DFT results

Ag2ZnSiSe2S2 (space group C2, no. 5)
functional: r²SCANh
ΔH_mix relative to Ag2ZnSiSe4 (I-4) and Ag2ZnSiS4 (I-4): 4.635 meV atom⁻¹